Computed values

SrMg2Au [Cmcm] was studied in r2SCAN, where its average self-force constant of Sr equals 52 N/m, its average self-force constant of Mg equals 54 N/m and its average self-force constant of Au equals 61 N/m.

CaAl2Se2S2 [Cccm] was studied in r2SCAN, where its static relative permittivity equals 10.3.

Mg6CrS8 [Fm-3m] was studied in r2SCAN, where its high-frequency edge of the phonon DOS equals 328 cm^-1, its average phonon wavenumber equals 216 cm^-1, its Debye temperature from the mean phonon frequency equals 414 K, its widest phononic band gap equals 0 cm^-1, its ZPE equals 40.2 meV per atom and its c_V(298 K) equals 0.747 kJ/(kg K).

Cs2Th(NO3)6 [P2_1/c] was studied in r2SCAN, where its F_vib(50 K) equals 98 meV per atom, its F_vib(100 K) equals 95 meV per atom, its F_vib(200 K) equals 81 meV per atom, its F_vib(298 K) equals 60 meV per atom, its F_vib(600 K) equals -35 meV per atom and its F_vib(1000 K) equals -210 meV per atom.

Zr6FeGa2 [P-62m] was studied in r2SCAN, where its single-axis rms displacement u_rms (Zr, 0 K) equals 0.039 angstrom, its single-axis rms displacement u_rms (Fe, 0 K) equals 0.046 angstrom and its single-axis rms displacement u_rms (Ga, 0 K) equals 0.044 angstrom.

The Sn 3d core level of alpha-PdSn2 (reference: white tin, in space group 141) was studied in r2SCAN, where its E_B referred to the Fermi level equals 485.22 eV, its core-level ΔE_b equals 0.32 eV, its core-level binding energy shift due to initial-state effects equals 0.21 eV and its core-hole screening contribution to the binding energy shift equals 0.11 eV.

Within r2SCAN, Ag7PS6 [P2_13] is found to have a maximum e_31,f of 0.36 C m⁻² and a largest piezoelectric energy harvesting (PEH) figure of merit of 0.92 GPa.

Ba2MgSb2 [Ibam] was studied in r2SCAN+rVV10 (remark: without LO-TO splitting), where its highest phonon wavenumber at q = 0 (without LO–TO splitting) equals 265 cm^-1.

Electrons in Ca4BiSbS [I4mm] was studied in r2SCAN + spin-orbit coupling (remark: The undoped crystal's own electrons and holes change the coefficient by 10 μV/K or more up to 10¹⁸ per cm³ at 900 K, and the second set's often at heavier doping and lower temperature too. Those values hang on the gap, and on giving electrons and holes the same relaxation time. r2SCAN usually makes a gap too narrow. HSE06 gives these bands a gap of 1.03 eV), where its Seebeck coefficient α for a doping density of 1e+18/cm³ at 600 K equals -546 uV/K, its Seebeck coefficient α for a doping density of 1e+19/cm³ at 600 K equals -354 uV/K, its Seebeck coefficient α for a doping density of 1e+20/cm³ at 600 K equals -193 uV/K and its Seebeck coefficient α for a doping density of 1e+21/cm³ at 600 K equals -74 uV/K.

Ba2MgSnS5 [Cmc2_1] (at 300 K) was studied in r2SCAN+rVV10, where its wavenumber below which vibrational modes carry 50% of the heat current equals 40 cm^-1 and its wavenumber below which vibrational modes carry 90% of the heat current equals 148 cm^-1.

Sr3Sc2Bi4 [C2/m] was studied in r2SCAN and r2SCAN+rVV10, where its static relative permittivity equals 19.7.

barium yttrium oxide (BaY2O4) [Cmcm] was studied in HSE06, where its clamped-ion dielectric permittivity ε(∞) equals 3.78, its index of refraction (n) equals 1.94, its birefringence equals 0.057, its optical reflectivity at photon energies below E_g equals 0.103 and its α_e equals 12.7 Å³ per formula unit.

LaInTeO6 [P-31c] was studied in r2SCAN, where its strongest IR peak position equals 492 cm^-1, its intensity of the strongest IR band equals 1822 km/mol, its sum of IR intensities equals 6813 km/mol and its highest longitudinal-optic (LO) polar mode frequency equals 708 cm^-1.

Within r2SCAN + spin-orbit coupling, free holes in BeGeN2 [Pna2_1] is found to have a maximum power factor divided by relaxation time at 300 K with a Seebeck coefficient magnitude of at least 100 μV/K of 13 ×10¹⁰ W/(m K² s).

Within HSE06, Mn2SiSe4 [Pnma] is found to have a clamped-ion dielectric permittivity ε(∞) of 6.65, an index of refraction (n) of 2.58, a birefringence of 0.133, an optical reflectivity at photon energies below E_g of 0.195 and an α_e of 25.1 Å³ per formula unit.

Within HSE06, half-Heusler LiAlSi is found to have a clamped-ion dielectric permittivity ε(∞) of 13.0, an index of refraction (n) of 3.61, a birefringence of 0.000, an optical reflectivity at photon energies below E_g of 0.320 and an α_e of 9.89 Å³ per formula unit.

Free holes in ZnMoN2 [P6_3/mmc] was studied in r2SCAN + spin-orbit coupling (remark: The undoped crystal's own electrons and holes change the coefficient by 10 μV/K or more up to 10¹⁹ per cm³ at 600 K and up to 10¹⁹ at 900 K, and the second set's often at heavier doping and lower temperature too. Those values, of which some even have their sign reversed, hang on the gap, and on giving electrons and holes the same relaxation time. r2SCAN usually makes a gap too narrow. HSE06 gives these bands a gap of 0.98 eV), where its peak τ-scaled power factor σS²/τ at 300 K equals 3.6 ×10¹⁰ W/(m K² s), its peak τ-scaled power factor σS²/τ at 600 K equals 12 ×10¹⁰ W/(m K² s) and its peak τ-scaled power factor σS²/τ at 900 K equals 21 ×10¹⁰ W/(m K² s).

silver gallium ditelluride (AgGaTe2) [I-42d] was studied in r2SCAN+rVV10, where its F_vib(50 K) equals 20 meV per atom, its F_vib(100 K) equals 12 meV per atom, its F_vib(200 K) equals -17 meV per atom, its F_vib(298 K) equals -58 meV per atom, its F_vib(600 K) equals -227 meV per atom and its F_vib(1000 K) equals -510 meV per atom.

Within HSE06 + spin-orbit coupling, electron transport in ordered In0.5Ga0.5AlO3 [C2/c] is found to have a Seebeck coefficient α for a doping density of 1e+18/cm³ at 900 K of -507 uV/K, a Seebeck coefficient α for a doping density of 1e+19/cm³ at 900 K of -311 uV/K and a Seebeck coefficient α for a doping density of 1e+20/cm³ at 900 K of -135 uV/K.

Within HSE06 + spin-orbit coupling, electron transport in ordered CuInSe0.5S1.5 [C2] is found to have a Seebeck coefficient α for a doping density of 1e+18/cm³ at 600 K of -330 uV/K, a Seebeck coefficient α for a doping density of 1e+19/cm³ at 600 K of -152 uV/K and a Seebeck coefficient α for a doping density of 1e+20/cm³ at 600 K of -49 uV/K.

CsGdS2 [P63/mmc] (at 300 K) was studied in r2SCAN+rVV10, where its phonon thermal conductivity (κ_ph) equals 3.9 W/mK, its isotopically pure lattice thermal conductivity equals 3.9 W/mK, its lattice thermal conductivity at a grain size of 100 nm equals 2.7 W/mK, its lattice thermal diffusivity α_L equals 2.9 mm²/s, its ρc_v equals 1.34 MJ/(m³ K) and its heat-capacity-weighted anharmonic linewidth (% of frequency) equals 1.6.

Within r2SCAN+U, NiCo2SiO4 [Cm] (at 300 K) is found to have a 100 × F_cubic/F_harmonic at classical thermal displacements of 18, a % of heat-carrying phonon scattering from 4ph processes of 8 and a percentage contribution of tunneling to thermal conductivity of 2.

α-bismuth(I) bromide [C2/m] (at 300 K) was studied in r2SCAN+rVV10, where its ω at 50% κ_ph accumulation (100 nm grains) equals 32 cm^-1 and its ω at 90% κ_ph accumulation (100 nm grains) equals 104 cm^-1.

Within r2SCAN, half-Heusler VRuSb [F-43m] is found to have a F_vib(50 K) of 35 meV per atom, a F_vib(100 K) of 32 meV per atom, a F_vib(200 K) of 17 meV per atom, a F_vib(298 K) of -10 meV per atom, a F_vib(600 K) of -132 meV per atom and a F_vib(1000 K) of -354 meV per atom.